Computed values

| formula | system | method | remark | log10 of the reactive sticking coefficient at 300 °C, neglecting site blocking by the layer |
|---|---|---|---|---|
| Mo(C6H6)2* → Mo(C6H6)* + C6H6* on Mo(110) precovered with 4.6 H atoms/nm² | 1.75 nm² of surface per periodic cell | harmonic transition-state theory on optB88-vdW//rev-vdW-DF2 | the same calculation in rev-vdW-DF2 missed its lab check on clean surfaces' barriers; a lower path, on which other bonds change too, may exist; the path may rise further; any barrier to entering the layer is left out; only an estimate, as no saddle converged; may be too fast, as any rise to the separated fragments isn't counted | 0.0 |